1. wurtzite AlN, Cd-on-Al substitution, charge 0, spin 1/2, about C3v symmetry, nucleus: N with 4 Al at 1.89 Å, 2.87 Å from the atom with the most spin, mean of 3 alike: r2SCAN on HSE06 geometries ¹⁴N nuclear quadrupole coupling constant 0.16 MHz, integrated spin magnetization in the atom's Voronoi volume 0.046 electrons
2. wurtzite GaN, Li-on-Ga substitution paired with a Sc-on-Ga substitution, charge -1, spin 1/2, about C1 symmetry, nucleus: N with 3 Ga at 1.94 to 1.95 Å and 1 Li at 2.36 Å, with the most spin: r2SCAN on HSE06 geometries ¹⁴N nuclear quadrupole coupling constant 3.57 MHz, integrated spin magnetization in the atom's Voronoi volume 0.702 electrons
3. h-BN (P63/mmc), Be-on-B substitution paired with a vacancy on the N sublattice, at the measured lattice, charge +1, spin 1/2, about Cs symmetry, nucleus: N with 3 B at 1.38 to 1.48 Å, 1.38 Å from the atom with the most spin, mean of 2 alike, the higher in isotropic coupling's size of 2 such: PBEsol on HSE06 geometries (remark: this charge is never the stable one; the sign means little, as η is near 1) ¹⁴N nuclear quadrupole coupling constant 0.44 MHz